{"compound": "cubic BAs", "space_group": "F-43m", "method": "r²SCAN", "shear modulus [GPa]": 137, "Young's modulus [GPa]": 310, "lab value": "shear modulus 128 GPa (zincblende, single crystal, averaged), Young's modulus 388 GPa (cubic, single crystal)"}
{"compound": "Be3FeO4", "space_group": "No. 215", "method": "r²SCAN+U", "shear modulus [GPa]": 74, "Young's modulus [GPa]": 197}
{"compound": "GaSiO2N", "space_group": "No. 12", "method": "r²SCAN", "shear modulus [GPa]": 124, "Young's modulus [GPa]": 316}
{"compound": "Na12Mg8GeTe12", "space_group": "Im-3", "method": "r²SCAN", "shear modulus [GPa]": 12, "Young's modulus [GPa]": 30}
{"compound": "In5ON4", "space_group": "No. 164", "method": "r²SCAN", "shear modulus [GPa]": 43, "Young's modulus [GPa]": 115}
{"compound": "Sc2Sn3TeO12", "space_group": "No. 65", "method": "r²SCAN", "shear modulus [GPa]": 96, "Young's modulus [GPa]": 248}
{"compound": "Tl5VO5", "space_group": "No. 1", "method": "r²SCAN+rVV10", "shear modulus [GPa]": 9, "Young's modulus [GPa]": 24}
{"compound": "HfP2O6", "space_group": "No. 4", "method": "r²SCAN", "shear modulus [GPa]": 38, "Young's modulus [GPa]": 92}